With HSE06, we obtain for InB3N4 (P-4m2) a calculated smallest direct gap of 2.949 eV, a hole effective mass mh* harmonically averaged over directions of 0.771 m₀, a Hill-averaged shear modulus GH of 200.5 GPa, a modulus of elasticity (Hill average) of 493.6 GPa, an elastic stiffness coefficient c11 of 654.0 GPa and an elastic stiffness coefficient c12 of 67.51 GPa. With HSE06+D3, we obtain for ZrS2Br2 (C2/m) (+1% (001) biaxial strain) a calculated smallest direct gap of 2.416 eV, an elastic strain energy of 1.242 meV/atom and a ⟨σ∥⟩ (tension positive) of 0.797 GPa. Calculations on GaPdSrBa (R3m) (at 6 gigapascals) with HSE06 yield a volume of 25.1 Å³ per atom. Calculations on Al4GaP4As (R3m) with PET-OMat-S (machine-learned potential) yield a lowest q = 0 optical phonon frequency ν_opt (minus sign if imaginary) of 56.52 cm⁻¹, a directionally averaged lattice thermal conductivity κL at 300 K of 40.91 W m⁻¹ K⁻¹, a κL perpendicular to c at 300 K of 48.37 W m⁻¹ K⁻¹, a phonon thermal conductivity along the c-axis at 300 K of 26.01 W m⁻¹ K⁻¹ and an orientation-averaged phonon thermal conductivity at 300 K for isotopically pure material of 41.35 W m⁻¹ K⁻¹. Calculations on ZnCaGe (F-43m) (constrained to the CaZnSn lattice) with HSE06 yield a calculated bandgap of 0.00 eV. Calculations on InAl3P3Bi (P3m1) (at 4.5 gigapascals) with r²SCAN yield a (V − V0)/V0 of -5.660 %. Calculations on SnNi2V (Fm-3m) (constrained to the NbNi2Sn lattice) with LDA (VWN) yield a magnetic moment of 0.18 μB/atom. Calculations on Cu2AgZn3 (P4/mmm) with r²SCAN yield a ρab (phonon-limited, 300 K) of 4.556 μΩ·cm, a c-axis ρe-ph at 300 K of 5.776 μΩ·cm, an electron-phonon mass enhancement parameter λ of 0.329 and an electron MFP at 300 K of 17.46 nm. With HSE06+D3(BJ), we obtain for CdPbBr2I2 (C2/m) a calculated smallest direct gap of 3.672 eV. With HSEsol, we obtain for GaNi4Hf (Cmmm) a volume of 12.5 Å³ per atom. With r²SCAN, we obtain for In5PBi2Sb2 (C2/m) a mean density of states in a window of roughly ±0.2 eV centred on EF of 0.384 states/eV per atom. Calculations on tetragonal germanium phosphide with r²SCAN yield a unit cell dimension a of 3.539 Å, a unit-cell edge length c of 5.698 Å, a calculated density of 4.820 g/cm3, an avg. NN distance rNN of 2.377 Å and a P–neighbour distance averaged over the 5 closest atoms of 2.513 Å. Experimentally, it has a = 3.544, c = 5.581 Å (tetragonal high-pressure phase (distorted NaCl), quenched, X-ray precession photographs) and a density of 4.9 g/cm³ (tetragonal high-pressure phase (distorted NaCl), quenched, X-ray density). Calculations on ZnHf (P4/mmm) (constrained to the TiZn lattice) with OFR2 yield a mean density of states in a window of roughly ±0.2 eV centred on EF of 0.688 states/eV per atom and an average electron speed at the Fermi level of 5.155 10⁵ m/s. Calculations on Au5Nb (Cmmm) with PBEsol (remark: without LO-TO splitting) yield a highest Γ-point phonon frequency of 170 cm⁻¹. Calculations on CaCAs2 (R-3m) with r²SCAN yield a hole effective mass mh* harmonically averaged over directions of 0.237 m₀. Calculations on cadmium tetraphosphide (P21/c) with HISS yield a calculated smallest direct gap of 1.460 eV. As measured, CdP4 (P21/c) has a band gap of 1.0 eV (monoclinic).